First-principles data

[r²SCAN] MnP-type cobalt monophosphide: K_0 = 200 GPa
[r²SCAN] Ti4FeZn (P4/mmm): K_0 = 138 GPa